The (0 0 1) facet of wolframite-type InVO$_{4}$ (7.4 Å thick layer) was studied in GGA-PBEsol, where its ionization energy equals 6.44 eV. $\mathrm{Se_{Sb}}$ (next to 4 Ga) in orthorhombic ordered Ga$_{0.75}$Al$_{0.25}$P$_{0.25}$Sb$_{0.75}$ (Amm2, No. 38) (1/12 substitution) was studied in GGA-PBEsol (remark: doubtful), where its substitution energy equals -0.39 eV. hexagonal Ta$_{2}$Fe$_{3}$Co (P6$_{3}$/mmc, No. 194) was studied in r²SCAN, where its lattice constant a equals 4.848 Å, its lattice constant c equals 7.864 Å, its density equals 12.21 g/cm³, its mean distance to the nearest neighbour equals 2.523 Å and its shortest distance between two atoms equals 2.388 Å. $\mathrm{Vac_{C}}^{×}$ (site 2 of 3) in monoclinic V$_{6}$C$_{5}$ (C2/m, No. 12) (33-atom supercell) was studied in r²SCAN, where its mean outward shift of the defect site's first shell of neighbours equals 0.064 Å and its largest shift of a host atom equals 0.083 Å.